Computed values

With DFT-PBEsol, we obtain for SrMgZn3O5 (Cm) (remark: doubtful: the cell and its end members may not have kept one structure) an E_mix (ref. SrMg4O5 and SrZn4O5, both C2/m) of -13.03 meV per atom.
Calculations on SrMg3ZnO5 (Cm) with SCAN+rVV10 (remark: doubtful: it includes the strain energy of another functional's geometry) yield an E_mix (ref. SrMg4O5 and SrZn4O5, both C2/m) of -12.38 meV per atom.